MgYSc₄ (#123), La at the Y position, 1 in 4 by PBEsol -> density of states within about 0.4 eV of the Fermi level 1.534 states/eV per atom
MgTaRh₂ (110) (#123), 6.4 Å film by rev-vdW-DF2 -> density of states within about 0.2 eV of the Fermi level 0.819 states/eV per atom
Fe₄Pt₅Pd (#123) by r²SCAN -> density of states within about 0.4 eV of the Fermi level 0.683 states/eV per atom, spin polarisation near the Fermi level -45.10 %, largest spin moment on one atom 3.287 μB
Sc3ZnGa3Ge2 (P-62m), (10-10) surface, 11.8 Å film by HSE06 -> density of states within about 0.2 eV of the Fermi level 0.320 states/eV per atom
Heusler TiPd2Al (Fm-3m), (110) surface, 6.6 Å film by r²SCAN -> mean distance to the nearest neighbour 2.612 Å, distance between the film's outermost nuclei 4.433 Å, shortest distance between two atoms 2.566 Å
nickel dioxide, S at the O position in a sheet, 1 in 24 by HSE06 (remark: doubtful) -> ionization potential 9.08 eV
LaZr₂Sn (001) (#63), 6.6 Å film by PBEsol -> work function 3.41 eV
Y₄Si₃GeO₁₄ (#4) by PBEsol -> hole mass (harmonic mean over directions) 3.201 m_e, shear modulus (Hill average) 63.88 GPa, Young's modulus (Hill average) 168.0 GPa, highest zone-centre vibration of the computed cell 996.2 cm⁻¹, energy of mixing from Y2Ge2O7 and Y2Si2O7 in the P43212 structure 2.241 meV/atom, Poisson's ratio (Hill average) 0.315
La2Zn2Al3 (Cmcm) by r²SCAN -> lattice constant a 4.584 Å, lattice constant b 19.52 Å, lattice constant c 7.182 Å
Ca₂O₂Cl₃ (010) (#12), 8.0 Å film by PBEsol (remark: doubtful: the gap is so narrow that the bands may be crossed or inverted) -> calculated band gap 0.05 eV
Ba3Hf2MnO9 (P-3m1), neutral H interstitial, 30-atom cell by r2SCAN+rVV10 -> calculated gap between filled and empty levels 1.034 eV
Ta₄CuTe₄Se₄ (#119), neutral missing Te atom, 26-atom cell by r²SCAN -> largest shift of a host atom 0.335 Å
Li₂NbF₆ (101̄1) (#162), 12.5 Å film by PBEsol -> work function 3.87 eV
Sb₄S₃SeTe₂ (#160), I at the S position (site 2 of 3), 4.76% I by rVV10 -> lattice constant a 4.219 Å, lattice constant c 57.10 Å, mean distance from the doped site to its 3 nearest neighbours 3.318 Å, change in volume per atom 3.744 %
LaAuAgGe₂ (100) (#119), 4.4 Å film by HISS (remark: doubtful) -> work function 3.99 eV
CsYbS₂ (#194) by r2SCAN+D3(BJ)-ATM -> density of states within about 0.4 eV of the Fermi level 2.602 states/eV per atom
Mg₂Pd₄Pt₂B (#139) by PET-OMat-S (machine-learned potential) -> formation energy -0.65 eV/atom
Au₂SiTe₄, (101) film, about 10 Å thick (on the ordered crystal's own axes) by PBEsol -> calculated band gap 0.00 eV
Mg₂NiAl₃ (#194) by HSE06 -> elastic constant C33 186.6 GPa, elastic constant C44 47.62 GPa, Poisson's ratio (Hill average) 0.257
MgCd₂Se₃ (#5) by HSE06 -> volume 24.8 Å³/atom
TaRhAl2 (P4/mmm), (110) surface, 12.4 Å film by r²SCAN -> mean distance to the nearest neighbour 2.598 Å, distance between the film's outermost nuclei 10.45 Å, shortest distance between two atoms 2.517 Å
Al₃B₂N₄P (#44) by PET-OMat-S (machine-learned potential) -> transverse speed of sound in a polycrystal 6.157 km/s, elastic Debye temperature 948.4 K
hP12-WB2 (P63/mmc), Li substituting for W, 1 in 16 by HSE06 (remark: doubtful: it includes the strain energy of another functional's geometry) -> substitution energy 0.54 eV
MgZr₃Pt₂PdIn₂ (#38) by PBEsol -> elastic Debye temperature 303.6 K
Ca2CrTaO6 (C2/m), Pb substituting for Cr, 1 in 4 by r²SCAN (remark: not the ground state; doubtful: the moment doesn't fit the electron count, so bands are partly filled on this k-mesh) -> net spin moment of the cell 9.111 μB, largest spin moment on one atom 2.540 μB
CaMg₂S₃ (010) (#71), 13.5 Å film by HISS -> calculated band gap 4.70 eV
Sr3CaO4 (Pm-3m) by HSE12 -> electron effective mass 0.51 m_e
Sr₂UCu₂S₅ (#12) by HSE06 -> largest spin moment on one atom 1.871 μB
Sc₆RuCo (100) (#139), 4.4 Å film by r²SCAN (remark: doubtful) -> work function 3.29 eV
beta-UNiO₄, neutral missing O atom (next to 2 Ni and 1 U), 24-atom cell by PBEsol (remark: doubtful: the moment doesn't fit the electron count, so bands are partly filled on this k-mesh) -> net spin moment of the cell 2.667 μB, largest spin moment on one atom 1.333 μB
wurtzite aluminum antimonide by PBEsol -> shear modulus (Hill average) 28.17 GPa, Young's modulus (Hill average) 71.96 GPa, elastic constant C11 95.19 GPa, elastic constant C12 37.48 GPa, elastic constant C13 27.12 GPa, elastic constant C33 110.7 GPa [experiment: AlSb (F-43m): shear modulus = 33 GPa (polycrystal, 298 K), Young's modulus = 83 GPa (polycrystal, 298 K)]
Mg₅AgZn₂ (#69), neutral missing Mg atom (14-fold site), 32-atom cell, from the pure elements by MACE-MPA-0 (machine-learned potential) -> formation energy 0.97 eV